DFT results

compound  symmetry  system  theory  remark  result  observed
Nb$_{0.5}$Ta$_{0.5}$Al$_{3}$  I4/mmm  random-alloy phase  r2SCAN meta-GGA  -  volume 15.7 Å^3/atom  -
CrF4  C2/c  -  r2SCAN+U+rVV10  -  enthalpy of formation -2.60 eV/atom  CrF4 (phase not stated): formation enthalpy -298 kcal/mol (298 K)
monoclinic CuSe$_{2}$Y  P2/m  interstitial H atom, under the most favorable growth conditions for the defect  r2SCAN with HSE06 band edges  further charges may be stable  formation energy at the VBM for charge state +1 1.13 eV; formation energy at the VBM for charge state 0 2.04 eV; formation energy at the VBM for charge state -1 2.81 eV  -
Hf0.371Zr0.629S2  P-3m1  random alloy  r2SCAN+rVV10  -  ΔE$_{mix}$ 0.5 meV atom⁻¹; alloy interaction parameter 0.007 eV per shared site; D$_{calc}$ 4.59 g/cm^3; excess volume over the linear Vegard interpolation between end members 0.0 %  -
zinc-blende GaP  F-43m  P vacancy  HSE06 hybrid DFT  further charges may be stable  zero-phonon transition energy for hole capture by the q = 0 defect 1.35 eV; relaxation energy for hole capture in charge state 0 0.43 eV; average phonon energy ⟨ħω⟩ for hole trapping at a defect of charge 0 20 meV; lower bound on the electron–phonon coupling strength (Huang–Rhys S) for hole capture at defect charge 0 21.8; classical hole capture barrier (q = 0) 0.48 eV; peak photon energy emitted if hole capture by the 0 charge state is radiative 0.91 eV  -
monoclinic Ag$_{2}$Ga$_{2}$Se$_{3}$Te  C2  F-for-Te substitution  r2SCAN+rVV10 with HSE06 band edges  -  (1+/1-) thermodynamic transition level above the valence band edge 0.93 eV; (1+/1-) thermodynamic transition level below the conduction band edge 0.44 eV  -
CaFe3O(PO4)3  P21/m  (001) surface, ending in O over 3 O, from the bulk band edges  r2SCAN+U  -  ionization potential 8.51 eV  -
PdPt2F9  C2  (11-2) surface, ending in PtF over F and, on the other side, ending in PtF2 over F  r2SCAN meta-GGA  -  averaged surface energy E$_{surf}$ 0.24 J m-2; energy of filled surface states above the top of the valence band 0.18 eV; directionally averaged mean tensile surface stress f -0.5 N/m  -
orthorhombic H$_{10}$Mg$_{3}$Rb$_{4}$  Cmce  Mg vacancy defect, position 4a, x/a = 0, y/b = 0, z/c = 0  r2SCAN with HSE06 band edges  -  (2+/0) thermodynamic transition level above the valence band edge 1.95 eV; (2+/0) thermodynamic transition level below the conduction band edge 2.51 eV; (0/2-) thermodynamic transition level above the valence band edge 2.95 eV; (0/2-) thermodynamic transition level below the conduction band edge 1.52 eV  -
monoclinic SSe$_{2}$Zn$_{3}$(010)  Cc  Zn$_{2}$SeS-terminated, with Zn$_{2}$SeS beneath, from the bulk band edges  HSE06 hybrid DFT  -  ionization potential 6.40 eV  -
chalcopyrite ZnSnN2  I-42d  neutral N vacancy, N-rich  r2SCAN meta-GGA  -  ΔE$_{f}$ without atomic relaxation 1.06 eV  -
corundum (Al$_{2}$O$_{3}$)  -  complex of a C-for-Al substitution and an Al vacancy defect  HSE06 hybrid DFT  the host may rearrange around C_Al–v_Al(-7); C_Al–v_Al(-7) may not be converged; the host may rearrange around C_Al(-3); v_Al can rearrange into a lower defect  binding energy (isolated defects minus complex) for $\mathrm{C_{Al}}^{3-}$ + $\mathrm{Vac_{Al}}^{3-}$ + e⁻ ⇌ ($\mathrm{C_{Al}}$–$\mathrm{Vac_{Al}}$)$^{7-}$ -1.41 eV  -
hexagonal AgBiCa  P6$_{3}$mc  Cr-for-Ca substitution  r2SCAN+rVV10 with HSE06 band edges  further charges may be stable  number of unpaired electrons (q = -1) 5  -
tetragonal BaPPd$_{2}$Sb(001)  I4/mmm  terminated by half a plane of Ba, with Sb beneath  r2SCAN meta-GGA  -  electron work function 2.09 eV  -
monoclinic P$_{6}$S$_{18}$Zn$_{4}$  C2/m  S vacancy defect, 4i site at (0.4, 0, 0.12), under the growth conditions most favorable for the defect  r2SCAN+rVV10 with HSE06 band edges  further charges may be stable; From another starting structure this defect rearranged the whole cell, so a lower form exists, its energies are upper limits, and its levels may be wrong  E$_{form}$ (E$_{F}$ at midgap) 1.14 eV  -
monoclinic AtBiCl$_{2}$  C2/m  -  HSE06 hybrid DFT  -  theoretical 1L band gap 3.35 eV  -
anatase O$_{2}$Ti  -  $\mathrm{N_{i}}$ migration, 3+ charge state  r2SCAN meta-GGA  -  migration barrier for 3D diffusion 1.64 eV  -
monoclinic HfO$_{2}$  -  complex of a Hf vacancy defect and an interstitial Li atom  HSE06 hybrid DFT  the host may rearrange around v_Hf–Li_i(0)  metastable (0/1-) thermodynamic transition level above the valence band edge 1.47 eV; metastable (0/1-) thermodynamic transition level below the conduction band edge 4.22 eV  -
GaPSeS3  P1  Fe on Ga's site, in the growth that favours it most  r2SCAN with HSE06 band edges  further charges may be stable  formation energy at the VBM for charge state +2 0.84 eV; formation energy at the VBM for charge state +1 0.16 eV; formation energy at the VBM for charge state 0 0.37 eV; formation energy at the VBM for charge state -1 1.84 eV  -
Y2TiVO6  P21/c  (010) surface, ending in O over O and Y, from the bulk band edges  r2SCAN+U  -  conduction band minimum below the vacuum level 2.78 eV  -
cubic F$_{6}$SnSr(110)  Fm$\bar{3}$m  terminated by 2 F, with SrSnF$_{2}$ beneath, from the bulk band edges  HSE06 hybrid DFT  -  ionization potential 11.29 eV  -
BeTeSe (Se content 36.9%)  F$\bar{4}$3m  random-alloy phase  r2SCAN meta-GGA  -  volume 20.6 Å^3/atom  -
ScAl7N8  Cm  Al on N's site, site 4b at 0.03 0.26 0.18  DD-RSH-CAM  further charges may be stable  emission FWHM at 300 K for hole capture in charge state +2 0.59 eV  -
orthorhombic Au$_{6}$ScY(100)  Pmm2  YAu$_{3}$-terminated, with ScAu$_{3}$ beneath  r2SCAN meta-GGA  -  electron work function 4.01 eV  -